* AgTeSe in R3m: r2SCAN+rVV10 (remark: metallic, and in good metals electrons carry most of the heat) bulk over shear modulus 5.69, longitudinal sound speed 3.24 km/s, transverse sound speed 1.22 km/s, mean sound speed 1.39 km/s, Debye temperature 137 K, minimum lattice thermal conductivity 0.35 W/(m K)
* Nb4VW5 in P4/mmm: DFT-r2SCAN (remark: metallic, and in good metals electrons carry most of the heat) bulk over shear modulus 3.47, longitudinal sound speed 4.98 km/s, transverse sound speed 2.27 km/s, mean sound speed 2.56 km/s, Debye temperature 301 K, minimum lattice thermal conductivity 0.82 W/(m K)